First-principles data

solid Zn4(C7H14NO2)4(Me)4 (C7H14NO2 has SMILES CC(C)N(C(=O)[O-])C(C)C), molecular crystal, space group P41, 4 formula units per primitive cell
functional: rev-vdW-DF2
average Zn-O bond distance: 2.064 Å
average Zn-C bond distance: 1.959 Å
shortest intermolecular hydrogen–hydrogen contact distance: 2.14 Å
shortest intermolecular d(C···H): 2.79 Å
shortest intermolecular d(O···H): 2.62 Å
shortest intermolecular d(Zn···C): 3.74 Å